| crystal | symmetry | system | theory | remark | result |
|---|---|---|---|---|---|
| post-reaction complex of the ligand exchange PtF6 + SiCl4 → PtClF5 + SiCl3F in the gas phase | - | spin triplet | ωB97X-D3(BJ) | - | Pt-F distance (bond that the reaction breaks) 4.04 Å; Pt-F Mayer bond order (bond that the reaction breaks) 0.00; Si-Cl distance (bond that the reaction breaks) 3.67 Å; Si-Cl Mayer bond order (bond that the reaction breaks) 0.00; Pt-Cl distance (bond that the reaction forms) 2.33 Å; Pt-Cl Mayer bond order (bond that the reaction forms) 0.57 |
| interstitial hydrogen in amorphous indium gallium tin oxide (In:Ga:Sn = 4:1:1) | - | averaged over O sites with 1 In + 2 Ga neighbours | r²SCAN | a learned potential made the glass; not checked against measurements | energy relative to the average O site (charge +1) 0.07 eV |
| NH2/H-terminated GaN(10-10) (one NH2 per surface Ga, one H per surface N) | - | etch step *NH + HF(g) → F (held as an anion, near the surface but with no covalent bond to it) + *NH-H (HF splitting its H-F bond), cell area 0.99 nm² | r²SCAN+rVV10 | not checked against measurements; other bonds change too | reaction energy (from the separated reactants to the product) -1.18 eV |
| amorphous 5:1:3 indium-gallium-zinc oxide | - | defect-free | r²SCAN | such values missed their lab check; a learned potential made the glass | mean size of the quadrupole coupling C_Q of ¹⁷O (mean over 6 quenched samples) 3.00 MHz; mean size of the quadrupole coupling C_Q of ¹⁷O (lowest of 6 quenched samples) 2.80 MHz; mean size of the quadrupole coupling C_Q of ¹⁷O (highest of 6 quenched samples) 3.11 MHz; scatter (1σ) of the mean size of the quadrupole coupling C_Q of ¹⁷O (over 6 quenched samples) 0.12 MHz; mean size of the quadrupole coupling C_Q of ⁶⁷Zn (mean over 6 quenched samples) 20.6 MHz; mean size of the quadrupole coupling C_Q of ⁶⁷Zn (lowest of 6 quenched samples) 19.5 MHz |
| amorphous SiO2 with 1.4 free OH per nm² | - | etch step (*O)SiF3 + HCl(g) → *OH + SiClF3(g) (HCl breaking the last Si-O back bond; once the site has reacted with 2 HF), at the Si that starts bonded to F at 1.56, F at 1.57, F at 1.58 and O at 1.59 Å, whose 1.59 Å bond breaks, 1.45 nm² cell | r²SCAN+rVV10 | one patch of a glass that a learned potential made; one site of one small amorphous model; the surface is metastable, as it has a lower form | zero-point correction to the activation barrier (from the adsorbed state) 0.01 eV; zero-point correction to the transition-state energy (relative to the separated reactants) 0.07 eV; zero-point correction to the adsorption energy before reaction 0.06 eV; zero-point correction to the reaction energy (from the separated reactants to the separated products) 0.09 eV |
| orthorhombic Sb2Se3 | Pnma, #62 | zirconium substitutional on antimony, 4c site, 5 Se neighbors, mean distance 2.84 Å, chemical potentials giving the lowest formation energy: Δμ(Zr) = -3.76 eV, Δμ(Sb) = 0 eV (elemental references) | r²SCAN+rVV10 with HSE06 band edges | not checked against measurements | formation energy with Fermi level at valence band top (charge +1) -0.05 eV; formation energy with Fermi level at valence band top (charge -1) 2.17 eV; formation energy with Fermi level in mid gap 0.66 eV |
| monoclinic ZrO2 | - | carbon-hafnium pair (C_O–Hf_Zr), charge +3, spin 1/2, on the O site with 3 Zr at a mean 2.09 Å, about C1 symmetry, nucleus: O with 1 C at 1.38 Å and 2 Zr at 2.21 to 2.22 Å, 1.38 Å from the atom with the most spin | HSE | - | principal ¹⁷O hyperfine value (smallest in size) 6.25 MHz; principal ¹⁷O hyperfine value (middle in size) 7.88 MHz; principal ¹⁷O hyperfine value (largest in size) -48.7 MHz; core-polarization part of the isotropic ¹⁷O hyperfine coupling 14.3 MHz |
| Y substituting for Al near the a-Al2O3/a-InGa3Zn2O8 interface | - | 0.2 Å into the amorphous InGa3Zn2O8 from interface 1, at a site bonded to 5 O, Fermi level at the VBM of amorphous InGa3Zn2O8, against hcp Y and fcc Al | HISS | one site in one model; a hybrid's energy for a metal is a doubtful reference; not checked against measurements | formation energy (charge 0) 0.17 eV |
| wurtzite BeO | P63mc | P on Be's site, charge +1 | PBEsol (partly with r²SCAN force constants) + T-matrix | not checked against measurements; the defect's scattering is probably a little low; a charged defect's resonance can depend on the cell's size; from a small supercell, whose images affect the defect strongly; rough, as an atom is too loosely held to be harmonic | lowest resonant phonon-scattering frequency (sharp or broad, from the scattering phase shifts) 2.0 THz |
| hydroxylated monoclinic HfO2(-111), with 2.3 terminal OH, 2.3 bridging OH and 2.3 H2O per nm² | - | recoil ejection of H from the surface, T = 0 K, cell area A = 1.31 nm², outward recoil ⊥ surface, outermost H bound to 1 surface O | r²SCAN | - | length of its H-O bond to the surface (before the kick) 0.96 Å; Bader charge of the kicked H (before the kick) 0.59 e; mean Bader charge of the O bonded to it (before the kick) -1.28 e |
| gaseous BiI3 | - | name: bismuth triiodide | binary-encounter-Bethe (BEB) theory on Hartree-Fock orbitals with an ωB97M-V threshold | this method missed its lab check | peak total electron-impact ionization cross section 20.3 Å² |
| InP | F-43m, #216 | ordered substitutional alloy with As occupying 1/8 of the P sites, neutral In8P7As supercell, space group F-43m, uniaxial tension along [111], all other stress components relaxed | r²SCAN | - | distance between the In-P neighbours that the load stretches most (at 12.5% tensile strain) 2.817 Å; distance between the In-P neighbours that the load stretches most (at 15% tensile strain) 2.906 Å; distance between the In-P neighbours that the load stretches most (at 16.4% tensile strain) 2.969 Å; distance between the In-P neighbours that the load stretches most (at 17.5% tensile strain) 3.020 Å; distance between the In-P neighbours that the load stretches most (at 18.8% tensile strain) 3.092 Å; distance between the In-P neighbours that the load stretches most (at 20% tensile strain) 3.174 Å |
| (OH + H)/Si(100)-(2×1) with one pair on every dimer and all pairs oriented alike along the row | - | those unreacted Si-H bonds that were held in place (2 per cell) around the step O-H* + O-MoO2Cl* → (O)2MoO2* + HCl (earlier: MoO2Cl2 binds at O-H and loses Cl as HCl), 1.2 nm² surface cell | finite-field PBEsol | not checked against measurements; another conformer than in r2SCAN+rVV10; the product may have lower forms; each bond is taken as a local mode | summed infrared intensity of their stretches (after the step, field normal to the surface) 16 km/mol |
| amorphous In-Ga-Zn oxide (In:Ga:Zn = 1:3:6) | - | Ga atom (neighbours O at 1.80, 1.82 and 1.84 Å; nearest metal Zn at 2.66 Å; 2.26 Å from the defect) at an O vacancy holding one H (charge 0; as H on metal; the missing O was bonded to 2 Ga and 1 Zn; nearest metals Ga at 1.7 Å, Zn at 2.0 Å, Ga at 2.3 Å, Zn at 3.2 Å and Ga at 3.3 Å) | HSE06 on r²SCAN geometries | a learned potential made the glass; this form is never the stable one in HSE06 | net s spin on the atom (in its PAW sphere) 0.038 electrons; net p spin on the atom (in its PAW sphere) 0.078 electrons; net d spin on the atom (in its PAW sphere) 0.022 electrons |
| Pca21 Al:ZrO2 (12.5% Al on the cation sublattice, 3.12% compensating V_O on the O sublattice, dopants filling adjacent (001) cation planes in sequence) | - | fully relaxed Zr28Al4O62 supercell | r²SCAN+rVV10 | not checked against measurements; the polar phase is strongly distorted | mean optical permittivity 4.79 |
| SrTiO3 with an amorphous structure | - | reaction Ti-O + NH3 → Ti-NH2 + H-O of one molecule with one Ti-O bond, at one 1.77 Å bond between the attacked Ti (bonded to 5 O) and the leaving O (bonded to 1 Ti and 3 Sr, at 91°, 100° and 147° to the bond), selected for its low transition state | rev-vdW-DF2 on r²SCAN+rVV10 geometries | the same calculation in r2SCAN+rVV10 missed its lab check on reaction energies; a learned potential made the glass; other bonds change too; the search is unsure in glasses with a metal; the attacked bond doesn't fully break | reaction energy (from the free gas and the empty glass, negative if favourable) 0.26 eV |
| Pca2₁ Hf0.5Zr0.5O2 with 6.25% Al on cation sites and 3.12% F on anion sites | - | zero pressure, single Hf15Zr15Al2O62F2 SQS realization, lowest switching path found with all atoms free to move independently, 32 f.u. | r²SCAN | not checked against measurements | switching barrier 44.2 meV per formula unit |
| gaseous InHF2 | - | name: difluorohydridoindium | binary-encounter-Bethe (BEB) theory on G0W0 levels//ωB97X-D3(BJ) | not checked against measurements | electron energy at the peak of the ionization cross section 110 eV |
| an adatom of In on free-standing monolayer 1T-ZrS2 | - | - | dielectric-dependent range-separated hybrid r²SCAN | depends on the cell's size; such values missed their lab check | transition level above valence band (0/-1) 2.54 eV; transition level below conduction band (0/-1) 0.31 eV; transition level relative to the vacuum level (0/-1) -4.96 eV |
| zinc-blende InSb | F-43m, #216 | strontium substitutional on indium | r²SCAN+rVV10 with HSE06 band edges | a charge may not be stable; a further charge may be stable; this method missed its lab check | highest stable charge 1 e; lowest stable charge -1 e |
| WC | P-6m2 | N migration by the interstitial mechanism, at rest N takes a site of C and pushes that atom out, in the fastest direction, nearly isotropic, under 1 bar of N2, as if the solution stayed dilute and no compound formed | RPBE + harmonic transition-state theory on rescaled r²SCAN geometries and vibrations | not checked against measurements; a lower path may have been missed | log10 of the permeability in atoms/(m s) (100 °C) -70.5; log10 of the permeability in atoms/(m s) (400 °C) -30.8; log10 of the permeability in atoms/(m s) (800 °C) -12.3 |
| amorphous Ga-Zn oxide (Ga:Zn = 2:1) | - | O atom (bonded to 3 Ga; 2.94 Å from the defect) at interstitial H (charge -1; as a hydroxyl; nearest metals Ga at 2.4 Å, Ga at 2.6 Å, Ga at 2.9 Å, Zn at 3.0 Å and Ga at 3.1 Å) | LAK on r²SCAN geometries | such values missed their lab check; a learned potential made the glass; metals trap two of the electrons | quadrupole coupling C_Q of ¹⁷O 5.38 MHz |
| gas-phase ion-pair formation e⁻ + SbCl3(SMe2) → SbCl2(SMe2)⁺ + Cl⁻ + e⁻ | - | - | CCSD(T)//ωB97X-D3(BJ) | not checked against measurements | thermochemical threshold energy at 0 K 6.22 eV |
| reaction ScCp3* → ScCp2* + (Cp)* on Al/Sc-terminated Al3Sc(111) precovered with 2.5 (Cp) per nm² | - | supercell area of 2.03 nm² | harmonic transition-state theory on optB88-vdW//rev-vdW-DF2 | the same calculation in rev-vdW-DF2 missed its lab check on clean surfaces' barriers; the surface itself rearranges; an adsorbed state may be short-lived; only an estimate, as no saddle converged; may be too fast, as any rise to the separated fragments isn't counted | log10 of the forward rate constant in s⁻¹ (200 °C) 5.9; log10 of the forward rate constant in s⁻¹ (300 °C) 7.2; log10 of the forward rate constant in s⁻¹ (400 °C) 8.1 |